NiFeCrSnO6 in #146 was studied in r²SCANh, where its formation energy equals -1.91 eV atom⁻¹. Ti4Ta2C4Sb3 in #187 was studied in r²SCAN, where its formation energy equals -0.74 eV atom⁻¹.